First-principles data

GaAlO₃ (11-20) (R-3), 9.9 Å film by PBE => electron affinity χ 4.81 eV
BiSb₃Se₂S₂Te₂, 2D form by r²SCAN => electron affinity χ 4.81 eV
SnSb2Te4 (R-3m), sheet, 1 layer by r²SCAN => electron affinity χ 4.14 eV
2H-WSSe, 2D form, 1 layer by HSE06 (remark: doubtful) => electron affinity χ 3.27 eV
WTeSe (C2/m), 2D form, 1 layer by HSE06@PBE => electron affinity χ 3.05 eV
wurtzite AlP (P63mc), (10-10) surface, 13.4 Å film by HSE06 => electron affinity χ 3.68 eV
In₃NAs₂ (100) (I-4m2), 4.1 Å film by r²SCAN => electron affinity χ 4.32 eV
lutetium oxyfluoride (0001) (R-3m), 18.6 Å film by r²SCAN => electron affinity χ 1.65 eV
TeSe (100) (C2), 16.7 Å film by PBE => electron affinity χ 4.82 eV
HZO (010) (P2₁/m), 5.4 Å film by PBE => electron affinity χ 2.47 eV
InAl₂P₃ (11-20) (P3m1), 8.0 Å film by PBE => electron affinity χ 4.14 eV
NaSrAs (P-62m), (10-10) surface, 6.7 Å film by WC => electron affinity χ 1.85 eV
Sn₂Ge₂SSe₃ (Pm), 2D form, 2 layers by HSE06@PBE (remark: doubtful) => electron affinity χ 3.92 eV
SnGeSb₂Te₅ (010) (Cm), 12.4 Å film by MS2 => electron affinity χ 4.02 eV
alpha-SnO (P4/nmm), sheet, 3 layers by PBE+D3(BJ) => electron affinity χ 3.80 eV; vs lab value: SnO (P4/nmm): electron affinity = 3.8 eV (printed film about 4 nm thick, UPS)
BiSbSTe2 (R3m), sheet, 2 layers by r2SCAN+D3(BJ) (remark: doubtful) => electron affinity χ 5.39 eV
diamond (carbon), (110) surface, 7.5 Å film, hydrogen-capped by LDA => electron affinity χ 0.65 eV
Ga₃Al₂P₃As₂ (11-20) (R3m), 7.8 Å film by PBE => electron affinity χ 4.25 eV
brookite (titanium dioxide), (010) surface, 9.3 Å film by LDA => electron affinity χ 5.78 eV; vs lab value: TiO2 (rutile, P42/mnm): electron affinity = 4 eV (single crystal, vacuum-reduced n-type, derived using Au work function 4.9 eV, Au Schottky barrier height)
SnPtS₄ (C2/m), 2D form, 2 layers by HSE06@PBE => electron affinity χ 4.81 eV
Sn2SiGe3 (P3m1), (11-20) surface, 8.4 Å film, hydrogen-capped by PBEsol => electron affinity χ 3.63 eV
rutile tin dioxide (100), 4.8 Å film by HSEsol => electron affinity χ 6.03 eV; vs lab value: SnO2 (P42/mnm): electron affinity = 4.8 eV
Sn₄S₅Se₃ (P3m1), 2D form, 2 layers by PBE+D3(BJ) (remark: doubtful) => electron affinity χ 5.12 eV
Ge₁₀SiCP₁₂, 2D form by PW91 => electron affinity χ 4.46 eV